{"compound": "CoCr2Se4", "space_group": "C2/m, monoclinic", "method": "DFT-HSE06", "net magnetic moment μ [μB per atom]": 1.00}
{"compound": "Au2Ca5", "space_group": "P-1, triclinic", "system": "Hf_{Ca} defect (3-fold site), 1 in every 20 substituted", "method": "DFT-PBEsol", "substitution energy [eV]": 1.59}
{"compound": "N6NbTi3Zr2", "space_group": "Pm, monoclinic", "system": "neutral v_{Ti} defect (site 3 of 3), 24 atoms per supercell, pure elements as reference", "method": "PET-OMat-S (machine-learned potential)", "ΔEf [eV]": 3.25}
{"compound": "BaCuPS4", "space_group": "I-4, tetragonal", "system": "(100)-oriented surface, 6.8 Å thick layer", "method": "DFT-r2SCAN", "theoretical direct band gap [eV]": 2.653}
{"compound": "MgS5SeZn5", "space_group": "R3m, rhombohedral", "method": "DFT (LDA)", "theoretical largest energy gap near the Fermi level [eV]": 1.378, "theoretical highest occupied to lowest unoccupied eigenvalue gap [eV]": 1.378}
{"compound": "Sr2CuAsO", "space_group": "P21/m", "method": "DFT-r2SCAN", "B0 [GPa]": 63}
{"compound": "Mn2Co4Ga2C", "space_group": "I4/mmm", "system": "(101) surface, 4.2 Å film", "method": "PBEsol+DMFT", "largest paramagnetic-state d-shell local moment at long times [μB]": 3.413, "maximum equal-time d-shell moment [μB]": 3.603}
{"compound": "2H-S2Ta", "space_group": "P63/mmc, hexagonal", "system": "Cd_{Ta} defect, 1 in every 8 substituted", "method": "r²SCAN+D3(BJ)", "lattice parameter a [Å]": 3.355, "c-axis length [Å]": 12.15, "mean dopant–neighbour distance over the 6 closest atoms [Å]": 2.617, "change in cell volume per atom [%]": 2.555}
{"compound": "AlInN4Sc2", "space_group": "Pm, monoclinic", "method": "DFT-PBEsol", "static relative permittivity": 12.2}
{"compound": "Hf4InN2Zn", "space_group": "P-6m2, hexagonal", "system": "neutral v_{Hf} defect (site 2 of 2), 32 atoms per supercell", "method": "DFT-PBEsol", "average DOS within approximately ±0.4 eV of the Fermi level [states/eV per atom]": 0.399}
{"compound": "AlCo2Ga", "system": "film with its surfaces parallel to the (110) planes, t ≈ 8 Å, outermost Al atoms replaced with Hf", "method": "SG4", "average DOS within approximately ±0.2 eV of the Fermi level [states/eV per atom]": 0.576}
{"compound": "AuCa5Zn4", "space_group": "P4/mmm, tetragonal", "system": "(110)-oriented surface, 7.6 Å thick layer", "method": "DFT-PBEsol", "work function φ [eV]": 3.06}